DFT (PBEsol) gives hexagonal InSnSb (space group P63mc) a density of states within about 0.2 eV of the Fermi level of 0.423 states/eV per atom.

DFT (PBEsol) predicts that a neutral Cr vacancy (8-fold site) in Cr3Al4 (space group I4/mmm) (35-atom cell) has a density of states within about 0.4 eV of the Fermi level of 0.656 states/eV per atom, a spin polarisation near the Fermi level of -1.25 %, a net spin moment of the cell of 7.166 μB and a largest spin moment on one atom of 1.713 μB.

LDA+U predicts that a sheet of Ta2Cr2O11 (space group R-3m) (1 layer) has a mean electron mass of 0.68 m_e.

DD-RSH-CAM predicts that orthorhombic SrZrO3 (space group Pnma) has a computed widest gap near the Fermi level of 6.590 eV and a computed gap between filled and empty levels of 6.590 eV.

DFT (PBEsol) gives a neutral In antisite on the Sb site (InSb) (site 1 of 2) in tetragonal In4Sb3Se (space group I-42m) (32-atom simulation cell, with respect to the elemental phases) a defect formation energy of -0.25 eV.

HSE06 hybrid DFT predicts that the monoclinic CuNiO2 (100) surface (space group C2/m) (7.2-Å-thick slab) (remark: doubtful: this k-mesh is coarse for a metal) has an ionization energy of 6.01 eV.

DFT (PBEsol) predicts that Mg incorporated on the Ti sublattice (Mg_Ti) (site 2 of 2) in rhombohedral Ti4TaV3C4 (space group R3m) (on 1 of 8 sublattice sites) has a density of states within about 0.4 eV of the Fermi level of 0.738 states/eV per atom.

r²SCAN+SOC gives a neutral H interstitial in IrPt3 (space group Pm-3m) (32-atom cell) a density of states within about 0.4 eV of the Fermi level of 1.260 states/eV per atom.

LAK gives a neutral Ge antisite on the Co site (GeCo) (6-fold site) in rhombohedral Ti4Co7Ge3Si3 (space group R3m) (34-atom simulation cell, with respect to the elemental phases) (remark: doubtful: it includes the strain energy of another functional's geometry) a defect formation energy of 4.61 eV.

rev-vdW-DF2 predicts that a nanosheet of triclinic HgTlF6 (space group P-1) (2-layer slab) (remark: doubtful: the average over energy may be far from the value at the Fermi level itself, and can even change the other way) has a density of states within about 0.2 eV of the Fermi level of 0.579 states/eV per atom.

AM05 predicts that S incorporated on the Br sublattice (SBr) in tetragonal LiBrF4 (space group I-4) (doped with 25% sulfur) has a net spin moment of the cell of 1 μB and a largest spin moment on one atom of 0.419 μB.

AM05 predicts that Na incorporated on the Ti sublattice (NaTi) in osbornite (TiN) (on 1 of 27 sublattice sites) has a density of states within about 0.4 eV of the Fermi level of 0.390 states/eV per atom.